DFT results

| formula | symmetry | case | functional | result |
|---|---|---|---|---|
| Mg3MnO4 | I4/mmm | (001) surface | r2SCAN+U | surface formation energy 0.99 J m⁻² |
| TiSnTe4 | Cmc21 | - | HSE06+D3 | calculated minimum direct band gap 0.49 eV; mass per unit volume 6.84 g/cm³; E_compound − E_competing phases 44 meV/atom |
| Au2Mg7Pt2 | Imm2 | (100)-oriented surface | r2SCAN | E_vac − E_F 3.80 eV |
| BiCu3S4 | Pmn21 | - | r2SCAN | mass per unit volume 5.44 g/cm³; E_compound − E_competing phases 39 meV/atom; cohesive energy E_c 3.51 eV per atom; N(E_F) 0.78 per eV per atom |